Calculated properties

DFT (LDA) run on barium strontium magnesium oxide BaSr2MgO (space group P4/mmm, No. 123) finished: formation energy = -1.2 eV per atom
vdW-DF3-opt1 run on Ga3AlBSb5 (space group R3m, No. 160) (remark: doubtful: it includes the strain energy of another functional's geometry) finished: formation energy = 0.1 eV per atom
DFT (PBEsol) run on SnPb2CGe2 (space group I-4m2, No. 119) finished: formation energy = 0.7 eV per atom
r2SCAN+SOC run on Ga3AlAs2Sb2 (space group P3m1, No. 156) finished: formation energy = -0.3 eV per atom
PET-OMat-S (machine-learned potential) run on ordered Cd0.75Zn0.25S (space group P3m1, No. 156) finished: formation energy = -0.7 eV per atom
LAK run on Pt5Ag4 intermetallic (space group I4/mmm, No. 139) (remark: doubtful: it includes the strain energy of another functional's geometry) finished: formation energy = 0.0 eV per atom
DFT (PBEsol) run on ZrIn2Ga intermetallic (space group I4/mmm, No. 139) finished: formation energy = -0.4 eV per atom
WC run on TaNbV2C3 (space group R3m) (remark: doubtful: it includes the strain energy of another functional's geometry) finished: formation energy = -0.5 eV per atom
rev-vdW-DF2 run on molybdenum platinum sulfide Mo2PtS6 (space group C2/m, No. 12) (remark: doubtful: it includes the strain energy of another functional's geometry) finished: formation energy = -0.7 eV per atom
hybrid DFT (HSE06) run on SnHgSeTe (space group P-6m2) (remark: doubtful: it includes the strain energy of another functional's geometry) finished: formation energy = -0.1 eV per atom
DFT (LDA) run on hafnium zirconium titanium sulfide HfZrTiS6 (space group Cm, No. 8) (remark: doubtful: it includes the strain energy of another functional's geometry) finished: formation energy = -1.6 eV per atom
TPSS run on Pt2AuCu (space group P4/mmm) (remark: doubtful: it includes the strain energy of another functional's geometry) finished: formation energy = 0.0 eV per atom
hybrid DFT (HSE06) run on ordered Mg0.4Zn0.6O (space group Imm2, No. 44) finished: formation energy = -2.0 eV per atom
DFT (r2SCAN) run on In2Ga2Se3Te (space group Cm, No. 8) (remark: doubtful: it includes the strain energy of another functional's geometry) finished: formation energy = -0.6 eV per atom
SevenNet-0 (machine-learned potential) run on Ge2Sn2TeSSe2 (space group Cm, No. 8) (remark: doubtful: it relaxed to a cell whose proportions differ from the given one's by over 8%) finished: formation energy = -0.3 eV per atom
hybrid DFT (HSE06) run on silver manganese lead sulfide Ag2MnPbS4 (space group I-42m, No. 121) (remark: doubtful: it relaxed to a cell whose proportions differ from the given one's by over 8%) finished: formation energy = -0.4 eV per atom